Formula	Symmetry	Case	Functional	avg. screening shift (Se 3d5/2) [eV]
Ti3H4Se8	P-1	element: Se	r²SCAN	0.51
CaSeO2	P1	element: Se	r²SCAN	1.25
InSiHSe4	P2_1	element: Se	r²SCAN	0.69